{"compound": "cubic Ba2SnBiO6", "space_group": "Fm-3m, No. 225", "system": "As_Sn, substitution level 1/4", "method": "r²SCAN", "cell length a [Å]": 8.480, "average distance from the impurity site to the 6 nearest atoms [Å]": 1.886, "per-atom volume change ΔV/V0 [%]": -1.159}
{"compound": "orthorhombic Hf3TiIn(110) slab", "space_group": "Cmcm, No. 63", "system": "d_slab = 8.1 Å", "method": "vdW-DF3-opt2", "remark": "doubtful: it includes the strain energy of another functional's geometry", "surface energy γ [J/m^2]": 1.9}
{"compound": "Cu3AsS4", "space_group": "I-42m", "system": "Bi substituting for S, 1 in 16", "method": "r2SCAN+SOC", "remark": "doubtful: it includes the strain energy of another functional's geometry", "ΔE_sub [eV]": 1.6}
{"compound": "La4InGa2", "space_group": "R-3m", "system": "(10-11) surface, 4.5 Å film", "method": "mBEEF", "E_vac − EF [eV]": 2.4}
{"compound": "Al7As4Sb3", "space_group": "Cm", "system": "neutral As-on-Sb antisite (site 3 of 3), 28-atom cell", "method": "HSE06", "average outward displacement of the defect's nearest neighbors [Å]": -0.138, "maximum host-atom displacement Δr_max [Å]": 0.157}
{"compound": "trigonal Cd5ZnS4Te2", "space_group": "P3m1, No. 156", "system": "V_Cd (q = 0) (site 4 of 5), 36 atoms per supercell, pure elements as reference", "method": "rev-vdW-DF2", "remark": "doubtful: it includes the strain energy of another functional's geometry", "formation enthalpy [eV]": 0.8}
{"compound": "hexagonal ordered Ba0.5Sr0.5Ag4Zn", "space_group": "P-6m2, No. 187", "method": "MACE-MPA-0 (machine-learned potential)", "formation enthalpy [eV per atom]": -0.2}
{"compound": "cubic Ta7Ir", "space_group": "Pm-3, No. 200", "system": "O_i (q = 0), cell size N_atoms = 32", "method": "r²SCAN", "DOS within ~0.4 eV of EF [states/eV per atom]": 0.749}
{"compound": "orthorhombic ordered Cd0.25Zn0.75S", "space_group": "Pmn21, No. 31", "method": "r²SCAN", "formation enthalpy [eV per atom]": -0.9}
{"compound": "Mo3S5Se", "space_group": "P3m1", "system": "Ta substituting for Mo (site 2 of 3), 1 in 12", "method": "HSE06", "remark": "doubtful: it includes the strain energy of another functional's geometry", "ΔE_sub [eV]": -0.5}
{"compound": "rhombohedral BiAlO3", "space_group": "R3c, No. 161", "system": "Cr_Al, substitution level 1/8", "method": "r2SCANh", "computed max. energy gap near EF [eV]": 3.623, "computed gap between the highest occupied and lowest unoccupied levels [eV]": 3.623, "total spin moment ms of the cell [μ_B]": 3, "maximum atom-resolved spin moment [μ_B]": 2.541}
{"compound": "triclinic PbBi3Fe3TiO12", "space_group": "P1, No. 1", "system": "Pb_Bi (q = 0) (site 2 of 3), 40 atoms per supercell, pure elements as reference", "method": "HSE06", "remark": "not the ground state", "formation enthalpy [eV]": 1.6}
{"compound": "CuNiAl4Ru4", "space_group": "P4/m", "method": "PBEsol", "formation enthalpy [eV per atom]": -0.4}
{"compound": "monoclinic Sc2FeC2(010) slab", "space_group": "C2/m, No. 12", "system": "d_slab = 9.2 Å", "method": "PBEsol", "E_vac − EF [eV]": 3.8}
{"compound": "CaCuAs", "space_group": "P-6m2", "system": "(11-20) surface, 8.1 Å film", "method": "mBEEF", "remark": "doubtful: it includes the strain energy of another functional's geometry", "surface energy γ [J/m^2]": 1.0}
{"compound": "cubic Fe11Ge5", "space_group": "Pm-3m, No. 221", "method": "PBEsol", "DOS within ~0.4 eV of EF [states/eV per atom]": 0.940, "spin polarization ratio near the Fermi energy [%]": 15.09, "maximum atom-resolved spin moment [μ_B]": 2.627}
{"compound": "orthorhombic Ca2Pd3AuGa4", "space_group": "C222, No. 21", "system": "Sn_Ga (site 2 of 3), substitution level 1/12", "method": "PBEsol", "average distance from the impurity site to the 4 nearest atoms [Å]": 2.654, "per-atom volume change ΔV/V0 [%]": 0.765}
{"compound": "hexagonal ordered Sn0.5Si0.25Ge0.25", "space_group": "P63mc, No. 186", "method": "LDA", "computed band gap [eV]": 0.0}
{"compound": "Ti2CuH2", "space_group": "I4/mmm", "system": "Au substituting for Cu, 1 in 5", "method": "r2SCAN+rVV10", "ΔE_sub [eV]": -0.5}
{"compound": "monoclinic La4BBrCl4", "space_group": "C2/m, No. 12", "method": "sX-LDA", "computed band gap [eV]": 0.0}
{"compound": "tetragonal YSc2Pt9", "space_group": "P4/mmm, No. 123", "system": "V_Pt (q = 0) (site 4 of 4), 24 atoms per supercell, pure elements as reference", "method": "HSE06", "remark": "doubtful: it includes the strain energy of another functional's geometry", "formation enthalpy [eV]": 1.8}
{"compound": "Ca2In2Bi3", "space_group": "C2/m", "system": "(001) surface, 10.5 Å film", "method": "r2SCAN+D3(BJ)+SOC", "DOS within ~0.2 eV of EF [states/eV per atom]": 0.466}
{"compound": "monoclinic IrGe2", "space_group": "C2/m, No. 12", "system": "V_Ir (q = 0), Ge-rich limit, 36-atom supercell", "method": "PBEsol", "formation enthalpy [eV]": 0.9}
{"compound": "hexagonal SrZn2(11-20) slab", "space_group": "P6/mmm, No. 191", "system": "d_slab = 11.1 Å", "method": "MVS", "E_vac − EF [eV]": 3.0}